Simulation summary

1. 2D heterostructure PtTe2/PtSeS: r2SCAN+rVV10 with HSE06 band edges (remark: unreliable, as it has next to no gap; this method failed a lab check: barrier for holes) valence band offset ΔEv (positive if lower in PtTe2) -1.88 eV
2. Y2BiO2 (101) [I4/mmm]/MgTe (10-10) [P63mc] interface: r2SCAN+rVV10 (remark: this method failed a lab check: work of separation) work of separation per unit area 0.831 J/m^2
3. 2D heterostructure SnS2/MgPSe3: HSE06 with r2SCAN's spin-orbit shift calculated band gap of MgPSe3 3.04 eV, calculated band gap of SnS2 2.46 eV
4. FeAl3Si2 (001) [Pbcn] on top of GeO2 (100) [P42/mnm], fit 2: r2SCAN+rVV10 with HSE06 band edges (remark: this method failed a lab check: a barrier's change between two metals on one substrate) barrier height ΦBn -0.224 eV, barrier height ΦBp 3.97 eV
5. LaGaO3/La0.5Y0.5ScO3 on SrTiO3(001): a dielectric-dependent hybrid + spin-orbit coupling (remark: this method failed a lab check: barrier for electrons) conduction band offset ΔEc (positive if lower in LaGaO3) 0.683 eV
6. Pmc21 AlInN2(110) [wurtzite (10-10)] on Pnnm CaCl2(100): r2SCAN+rVV10 work of separation per unit area 0.832 J/m^2, shortest distance across the interface 2.23 Å, interfacial dipole -1.31 eV
7. BaSe (100) [Fm-3m]/Ba2ZnAs2 (010) [Ibam] interface: r2SCAN+rVV10 work of separation per unit area 0.841 J/m^2, shortest distance across the interface 3.24 Å, interfacial dipole 0.236 eV
8. junction between GaSb0.625As0.375 and GaSb0.4375As0.5625, pseudomorphic on InP(001): HSE06 + spin-orbit coupling conduction band offset ΔEc (positive if lower in GaSb0.625As0.375) -0.108 eV, valence band offset ΔEv (positive if lower in GaSb0.4375As0.5625) 0.151 eV, calculated band gap of GaSb0.625As0.375 0.648 eV, calculated band gap of GaSb0.4375As0.5625 0.690 eV